compound  symmetry  method  remark  E_f [eV atom⁻¹]
ordered GaSb0.25P0.75  P-43m, No. 215  PET-OMat-S (machine-learned potential)  -  -0.29
L10 FeNi  -  SevenNet-0 (machine-learned potential)  -  -0.06
SnSi3CGe3  Pm, No. 6  DFT-LDA  -  0.34
PtCuSn2  P-3m1  DFT (PBEsol)  -  -0.35
In3P2Sb  P3m1, No. 156  DFT (PBE)  doubtful: it includes the strain energy of another functional's geometry  -0.16
HfTiGe2Si2  F222, No. 22  DFT (PBEsol)  doubtful: it includes the strain energy of another functional's geometry  -0.54
Na2PdI2Br4  I4/mmm, No. 139  rev-vdW-DF2  -  -0.97
Bi2ScFeO6  R3, No. 146  DFT-LDA  -  -1.96